Within HSE06, Al on Hf's site next to N on O's site in monoclinic HfO2 [P21/c] (charge -1, spin 1/2, on the O site with 3 Hf at a mean 2.08 Å, about C1 symmetry, nucleus: O with 1 Al at 1.85 Å and 2 Hf at 2.02 to 2.12 Å, 2.73 Å from the atom with the most spin) (remark: this charge is never the stable one) is found to have a smallest-magnitude principal value of the ¹⁷O hyperfine tensor of -3.71 MHz, an oxygen-17 hyperfine interaction tensor eigenvalue with the middle absolute value of -3.76 MHz, a principal component of A(¹⁷O) with the largest absolute value of -12.2 MHz and a core-polarization contribution to the ¹⁷O isotropic hyperfine coupling constant of 2.01 MHz.
Within HSE06, the O_{i}-Ge_{Si} associate in α-quartz SiO2 (charge -1, spin 1/2, about C1 symmetry, nucleus: O with 1 Si at 1.60 Å and 1 Ge at 1.76 Å, 2.65 Å from the atom with the most spin) is found to have a smallest-magnitude principal value of the ¹⁷O hyperfine tensor of 5.57 MHz, an oxygen-17 hyperfine interaction tensor eigenvalue with the middle absolute value of 5.92 MHz, a principal component of A(¹⁷O) with the largest absolute value of 6.72 MHz and a core-polarization contribution to the ¹⁷O isotropic hyperfine coupling constant of -0.38 MHz.